Computed values

* corundum (aluminum(III) oxide), N substitutional on O complexed with a Hf substitutional on Al, charge +1, spin 1/2, about C1 symmetry, nucleus: O with 4 Al at 1.85 to 2.02 Å, 2.62 Å from the atom with the most spin: PBEsol on HSE06 geometries isotropic hyperfine interaction with the oxygen-17 nucleus -10.8 MHz, A_dip(¹⁷O) (A∥ = A_iso + 2A_dip) -9.76 MHz, nuclear quadrupole coupling constant of ¹⁷O 2.15 MHz, site spin magnetisation (Voronoi-cell integration) 0.059 electrons
* baddeleyite-type hafnium(IV) oxide, Si substitutional on Hf complexed with a F substitutional on O, charge 0, spin 1/2, on the O site with 3 Hf at a mean 2.08 Å, about C1 symmetry, nucleus: O with 1 Si at 1.68 Å and 2 Hf at 2.10 to 2.18 Å, 1.68 Å from the atom with the most spin: HSE06 hybrid DFT isotropic hyperfine interaction with the oxygen-17 nucleus -47.0 MHz, A_dip(¹⁷O) (A∥ = A_iso + 2A_dip) -7.96 MHz, nuclear quadrupole coupling constant of ¹⁷O -3.15 MHz, ηQ 0.44, site spin magnetisation (Voronoi-cell integration) 0.049 electrons, s-orbital spin population in the atom's PAW sphere 0.005 electrons
* baddeleyite (zirconium(IV) oxide), vanadium substitutional on Zr, charge -2, spin 3/2, about C1 symmetry, nucleus: O with 3 Zr at 2.11 to 2.21 Å and 1 V at 2.21 Å, 2.21 Å from the atom with the most spin: r²SCAN on HSE06 geometries (remark: in a test radical the isotropic part was over 25% off the all-electron value) isotropic hyperfine interaction with the oxygen-17 nucleus 0.11 MHz, A_dip(¹⁷O) (A∥ = A_iso + 2A_dip) 0.31 MHz
* HfZrO4 [Pc], La on Zr's site next to Sr on Hf's site, polar orthorhombic phase, Hf and Zr in alternate (001) planes, charge 0, spin 1/2, about C1 symmetry, nucleus: O with 2 Zr at 2.14 to 2.20 Å, 1 Hf at 2.23 Å and 1 O at 2.26 Å, with the most spin: DD-PBE0 on HSE06 geometries (remark: the defect's images may have set the spin's place) isotropic hyperfine interaction with the oxygen-17 nucleus -53.5 MHz, A_dip(¹⁷O) (A∥ = A_iso + 2A_dip) -82.5 MHz, nuclear quadrupole coupling constant of ¹⁷O -7.45 MHz, site spin magnetisation (Voronoi-cell integration) 0.516 electrons